At the LAK + Boltzmann transport level, O-adsorbed CuAl$_2$(110) (θ phase, Al-terminated, one adatom per supercell) (cut with its top layer 1.35 Å above the next (Al) layer, termination variant 1, 163 Å² surface cell) (remark: the same calculation in r2SCAN missed its lab check on pure metals) shows a diffuse scattering fraction 1 - p (0 for specular scattering) of 0.559, an excess resistivity × film thickness per surface, thick-film limit, mean over current directions of 7.51 μΩ cm nm, an excess resistivity × film thickness per surface, thick-film limit, for current flow along [001] of 5.97 μΩ cm nm, an excess resistivity × film thickness per surface, thick-film limit, for current flow along [1$\bar{1}$0] of 9.05 μΩ cm nm, a σ$_{diff}$ per defect of 27.3 Å² and an increase in ρt over the clean surface, normalized to 1 defect per nm² of 3.67 μΩ cm nm.

According to transition-state theory with Eckart tunneling on r2SCAN-D4//ωB97X-D3(BJ), the vapor-phase reaction between Ni(dmap)2 and a free H atom that yields Ni(CH$_3$N(CH$_3$)CH$_2$CH(CH$_2$)O)(dmap) and H$_2$ (dmap: 1-dimethylamino-2-propoxide) (remark: not checked against measurements; spin-contaminated) has a log10 of the high-pressure-limit rate constant (cm³ molecule⁻¹ s⁻¹) at 100 °C of -11.6, a log10 of the high-pressure-limit rate constant (cm³ molecule⁻¹ s⁻¹) at 200 °C of -11.3, a log10 of the high-pressure-limit rate constant (cm³ molecule⁻¹ s⁻¹) at 300 °C of -11.1 and a log10 of the high-pressure-limit rate constant (cm³ molecule⁻¹ s⁻¹) at 400 °C of -11.0.

At the r2SCAN meta-GGA level, interstitial N in IrAl (space group No. 221) shows a ΔV$_{rel}$, 216-site supercell of 10.3 Å³, a shortest defect–Ir distance of 1.97 Å and a Bader charge of the N defect atom of -2.12 e.

According to r2SCAN+rVV10, a lone Rh adatom on H/Si(111) with every first-layer Si atom bearing one H has a nearest-neighbour distance to H at the saddle point for the most facile hop of 1.80 Å, an elevation above the unadsorbed surface's outermost atom at the activated state of the easiest hop of -0.43 Å and an absolute Hirshfeld spin moment of the adatom at the saddle point of the easiest hop of 0.62 μB.

At the HSE06 (partly with r2SCAN force constants) + T-matrix and Boltzmann transport level, interstitial Fe in MgO (space group Fm-3m) (charge +1, 3 unpaired electrons, no free-carrier scattering, 1e20 defects/cm³, 300 K, relaxation-time approximation) (remark: the same calculation in r2SCAN missed its lab check on dopants that give free carriers; the defect's scattering is probably a little low; leaves out scattering by the defect's spin or reorientation; rough, as an atom is too loosely held to be harmonic) shows a frequency below which phonons contribute 50% of κ$_L$ of 6.3 THz and a cutoff phonon mean free path for 50% accumulation of κ$_{lat}$ of 21 nm.

At the GGA-PBEsol level, Lu on Al's site paired with one Al vacancy in Al$_2$Lu (space group No. 227) (remark: the same calculation in r2SCAN missed its lab check on diffusion in compounds) shows a migration energy barrier of 1.11 eV and an E$_a$ of diffusion including the defect formation energy, stoichiometric compound at 300 °C of 3.85 eV.

According to r2SCAN+rVV10, the reaction SiH4(g) + H* → SiH3* + H2(g) (exchange with a surface group; the molecule's Si atom gives one of its own H atoms to the leaving group, and takes the surface's) at a surface Si atom on H-covered Si(001)-2×1, with one Ge atom just under the site (2.36 nm² cell) has a d(Si–Si) at the TS (bond formed) of 3.70 Å, a transition-state interatomic distance of the Si–H bond made in the reaction of 2.83 Å, a d(H–H) at the TS (bond formed) of 1.15 Å, a length of the shortest of 3 scissile Si–H bonds in the TS geometry of 1.50 Å, a length of the longest of 3 scissile Si–H bonds in the TS geometry of 1.65 Å and a lower bound on the imaginary vibrational wavenumber of the transition state of 1052 cm^-1.

At the harmonic transition-state theory on RPBE//rev-vdW-DF2 level, the reaction CpH* → (Cp)* + H* on Al/Sc-terminated Al3Sc(111) shows a log10 of the forward rate coefficient in s⁻¹ at 200 °C of 10.2, a log10 of the forward rate coefficient in s⁻¹ at 300 °C of 10.7, a log10 of the forward rate coefficient in s⁻¹ at 400 °C of 11.1, a base-10 logarithm of the per-site reverse rate constant in s⁻¹ at 300 °C and unit coverages of 1.7 and a log10 of the reactive sticking coefficient at 300 °C of -6.4.

At the rev-vdW-DF2 level, HCHO adsorbed on Si-terminated MnP-type RhSi(011) (axes b < a < c) (remark: this method missed its lab check) shows a ΔE$_{ads}$ (negative for stable adsorption) of -1.63 eV and a formation energy relative to CH$_4$(g), H$_2$O(g) and H$_2$(g) of 0.71 eV.

At the r2SCAN meta-GGA level, interstitial O in an Ru(0001)-electroded amorphous SiO$_2$ stack with an areal O excess of 1.1 nm⁻² (interface 1, 9.4 Å from the electrode's outermost plane, within the amorphous SiO$_2$, 10.5×10¹³ per cm²) (remark: one site in one model; a lone defect's would differ; only one void was searched; not checked against measurements) shows a defect formation energy at the electrode Fermi level, referenced to O$_2$ molecules of 0.98 eV.

According to HSE06 hybrid DFT, a F–vacancy defect pair (F$_\text{O}$–V$_\text{O}$) in monoclinic HfO$_2$ (4-fold Hf-coordinated O site (mean distance 2.20 Å) and 3-fold Hf-coordinated O site (mean distance 2.08 Å), total magnetic moment 1 μB for q = 0 and 0 μB for q = -1) has a (0/−) level relative to the valence band maximum of 5.39 eV and a (0/−) level's depth below the conduction band minimum of 0.33 eV.

At the r2SCAN ΔSCF on r2SCAN+rVV10 geometries level, a surface Rh atom (bonded to H and 9 Rh, and to Si of the adsorbate; 0.1 Å above the adsorbate-free surface's top heavy atom; one of 3 alike) beside reacted SiH3(NiPr2) (split into C6H14NSi (on Rh) and 3 × H (on Rh)) on bare Rh(111) (coverage 1.01 per nm²) (remark: its lab check passed, but had no case like this; other products may be lower) shows a Rh 3d5/2 core-level binding energy relative to E$_F$ (calibrated against one experimental peak) of 307.02 eV, a Rh 3d5/2 core-level shift with respect to the substrate line of -0.20 eV, a Rh 3d5/2 BE shift from the substrate line (initial-state part only) of -0.45 eV and a Rh 3d5/2 XPS shift due to final-state effects, measured from the substrate's own peak of 0.25 eV.

At the r2SCAN meta-GGA level, the antiphase boundary on (0 1 1) with displacement vector 1/2[1 0 0] in fluorite PtAl2 shows an excess volume per unit area of 0.06 Å, a d$_{min}$(Al-Al) of 2.89 Å, a nearest-neighbor Al-Pt distance (shortest) of 2.48 Å and a d$_{min}$(Pt-Pt) of 2.92 Å.

At the optB88-vdW//r2SCAN+rVV10 level, the reaction OH* + aniline → NHPh* + H2O on OH-terminated hexagonal La$_2$O$_3$(0001) at a coverage of 10.0 OH nm⁻² (1.20 nm² supercell) (remark: r2SCAN+rVV10 missed its lab check on barriers; the slab has a lower form; the surface has many forms, and lower ones may exist) shows a transition-state energy relative to the separated reactants of -0.71 eV.

At the r2SCAN + T-matrix and Boltzmann transport level, a Ta-on-In substitution in zinc-blende InP (+2 charge state, 1 × 10²⁰ defects per cm³, at 300 K within the relaxation time approximation, excluding scattering by free carriers) (remark: this method missed its lab check on dopants that give free carriers; the defect's scattering is probably a little low) shows a frequency below which phonons contribute 50% of κ$_L$ of 1.1 THz and a cutoff phonon mean free path for 50% accumulation of κ$_{lat}$ of 390 nm.

At the ωB97M(2)//PBE0-D3(BJ) level, the gas-phase reaction GaMe2(NHiPr) → GaMe2(NH2) + propene (remark: not checked against measurements) shows an enthalpy change of the reaction at 298 K of 68.7 kJ mol⁻¹.